{"formula": "Fe5GaAl2", "sg": "#139", "xc": "r2SCAN", "shear elastic modulus [GPa]": 76, "Young's modulus E [GPa]": 195}
{"formula": "ScSeS", "sg": "#2", "xc": "HSE06", "calculated band gap [eV]": 1.9}
{"formula": "RbC8", "sg": "Fddd", "xc": "r2SCAN", "shear elastic modulus [GPa]": 73, "Young's modulus E [GPa]": 178}
{"formula": "LaScTeO6", "sg": "#163", "xc": "HSE06", "calculated band gap [eV]": 5.3}
{"formula": "Na2Au3Bi5", "sg": "Ibam", "xc": "r2SCAN+rVV10", "density ρ [g/cm^3]": 9.75, "atomisation energy per atom [eV/atom]": 2.71, "density of states at the Fermi level [per eV per atom]": 0.43}
{"formula": "Ag2GaBS4", "sg": "#82", "xc": "G0W0 with spin-orbit coupling", "calculated band gap [eV]": 2.9}
{"formula": "Rb2CaF4", "sg": "#139", "xc": "r2SCAN", "B_0 [GPa]": 41}
{"formula": "RhAuBe2", "sg": "#225", "case": "(100) surface", "xc": "r2SCAN", "surface energy σ [J/m²]": 1.7}
{"formula": "chalcopyrite CuGaTe2", "case": "neutral vacant Cu site (Va_{Cu})", "xc": "r2SCAN+rVV10", "change in net spin moment caused by a single vacancy [Bohr magnetons]": 0.00}
{"formula": "Pb2Zn(BO3)2", "sg": "#12", "xc": "G0W0@r2SCAN (with r2SCAN's spin-orbit coupling added)", "calculated smallest direct gap from G0W0 with spin-orbit coupling [eV]": 4.71, "calculated energy difference between the lowest direct and fundamental quasiparticle gaps (G₀W₀ including spin–orbit coupling) [eV]": 0.62}
{"formula": "NiZnGa4", "sg": "#140", "xc": "r2SCAN+rVV10", "shear elastic modulus [GPa]": 42, "Young's modulus E [GPa]": 110}
{"formula": "Pd4Pt4Bi", "sg": "I4/mmm", "xc": "r2SCAN", "density ρ [g/cm^3]": 16.31, "formation energy with respect to competing phases [meV/atom]": 16, "atomisation energy per atom [eV/atom]": 4.69, "density of states at the Fermi level [per eV per atom]": 0.97}